CdSnO3 (R3c) by SevenNet-0 (machine-learned potential) → lowest optical phonon at the zone centre (negative if imaginary) 91.02 cm⁻¹
delta-WN (P-6m2), uniaxially strained by +0.8% along [1-100] by SevenNet-0 (machine-learned potential) → lowest optical phonon at the zone centre (negative if imaginary) 304.8 cm⁻¹
PTaO4 (Cmmm) by PBEsol → lowest optical phonon at the zone centre (negative if imaginary) 124.5 cm⁻¹
Al3Te4 (Fd-3m), using the In3Te4 cell parameters by PET-MAD-S 1.6 (machine-learned potential) → lowest optical phonon at the zone centre (negative if imaginary) 61.86 cm⁻¹
Mg2CdFeO4 (P4/mmm) by SevenNet-l3i5 (machine-learned potential) → lowest optical phonon at the zone centre (negative if imaginary) -294.4 cm⁻¹
InCuS (Cmme) by SevenNet-l3i5 (machine-learned potential) (remark: doubtful: it relaxed to a cell whose proportions differ from the given one's by over 8%) → lowest optical phonon at the zone centre (negative if imaginary) -47.80 cm⁻¹
MgZn3O4 (P3m1) by AM05 → lowest optical phonon at the zone centre (negative if imaginary) 69.61 cm⁻¹
YAl3N4 (R-3m) by MACE-MPA-0 (machine-learned potential) → lowest optical phonon at the zone centre (negative if imaginary) 113.5 cm⁻¹
Hf2TiO6 (Immm), using the Hf2ZrO6 cell parameters by r2SCAN → lowest optical phonon at the zone centre (negative if imaginary) -212.0 cm⁻¹
Ba2ZrSnO6 (P4/mmm), +2.4% equibiaxial strain in (110), other strain components zero by PBEsol → lowest optical phonon at the zone centre (negative if imaginary) 70.53 cm⁻¹, mean electronic relative permittivity 4.763, long-wavelength refractive index (mean over directions) 2.183
Ga2TeSe (P-6m2), at 4 GPa by PBE+D3(BJ) → lowest optical phonon at the zone centre (negative if imaginary) 36.09 cm⁻¹
RuIr2Si6 (P-3m1) by MACE-MPA-0 (machine-learned potential) → lowest optical phonon at the zone centre (negative if imaginary) 22.24 cm⁻¹
hcp Au (P63/mmc) by PBE → lowest optical phonon at the zone centre (negative if imaginary) 40.42 cm⁻¹
MoSeTe, freestanding sheet, uniaxial ε = +1.5% along the shortest lattice translation by Stillinger-Weber (force field) → lowest optical phonon at the zone centre (negative if imaginary) 136.3 cm⁻¹
ScYN2 (C2/m) by PET-OMAD-S (machine-learned potential) → lowest optical phonon at the zone centre (negative if imaginary) 135.6 cm⁻¹
RbCd2AsS (I-4m2) by PBE → lowest optical phonon at the zone centre (negative if imaginary) 20.47 cm⁻¹